| Formula | System | Theory | Remark | Result |
|---|---|---|---|---|
| Ru(CO)4* on Al-terminated RuAl(100) precovered by CH3* at 5.6 nm⁻² | supercell area of 1.07 nm² | rev-vdW-DF2 | this method missed its lab check on clean surfaces; the layer rearranges into a higher form than its reference, and a lower one may exist; it may split as it lands | change in adsorption energy from the clean surface (positive if weaker) 1.30 eV |
| rutile (titania) | W_Ti center, overall spin moment 0 μB when the defect charge is +2, 1 μB when it is +1 | DD-r2SCAN | depends on the cell's size; such values missed their lab check | relaxation energy (charge +2, from the geometry of charge +1) 1.02 eV; Huang Rhys factor (charge +2, from the geometry of charge +1) 28; effective phonon energy (charge +2, along the +2/+1 configuration coordinate) 30 meV; effective phonon energy (charge +1, along the +2/+1 configuration coordinate) 27 meV |
| amorphous In-Zn oxide (In:Zn = 5:1) | O atom (bonded to 4 In; 3.87 Å from the defect) at interstitial H (charge +1; as a hydroxyl; nearest metals Zn at 2.3 Å, In at 2.4 Å, In at 2.4 Å, In at 2.6 Å and In at 3.7 Å) | DFT (r2SCAN) | not checked against measurements; a learned potential made the glass; without the cell's charged background, about 0.2 eV higher per unit of positive charge; with the core hole its sign may differ | initial-state O 1s binding-energy shift (relative to its element's mean in the defect-free film) 0.53 eV; initial-state O 1s binding-energy shift (relative to the same atom without the defect) 0.11 eV |
| Rh(hfac)* + O* → Rh* + CF3C(O)2CHC(CF3)O* over Rh(100), hfac being hexafluoroacetylacetonate | hfac: hexafluoroacetylacetonate | rev-vdW-DF2 | this method puts whole depositions too far uphill; a bond is so stretched that an adsorbate may be little more than its pieces | reaction energy (each species adsorbed separately) 0.61 eV |